Simulation summary

At the LDA (VWN) level, Al2NiRh [No. 123] (remark: doubtful: it includes the strain energy of another functional's geometry) shows an alloy formation enthalpy from the Pm-3m parent compounds NiAl and RhAl of 49.80 meV/atom.